Computed values

r²SCANh run on BaPbTi2O6 (Amm2, No. 38) finished: volume per atom = 12.7 Å³ per atom
r²SCAN+U run on Mn5H2F8 (C2/m, No. 12) finished: volume per atom = 13.1 Å³ per atom
r²SCAN run on Co5Pt (P-62m) finished: volume per atom = 11.6 Å³ per atom
r²SCAN+U run on CrNbO4 (C2/m, No. 12) finished: volume per atom = 12.5 Å³ per atom
r²SCAN run on CaRuSi3 (I4mm, No. 107) finished: volume per atom = 17.1 Å³ per atom
r²SCAN run on Ba3LaAlGeO8 (P2_1, No. 4) finished: volume per atom = 16.0 Å³ per atom
r²SCAN run on ZnGa6 (R-3, No. 148) finished: volume per atom = 17.6 Å³ per atom
r²SCAN+rVV10 run on Cs2CdSiO4 (C222_1, No. 20) finished: volume per atom = 17.7 Å³ per atom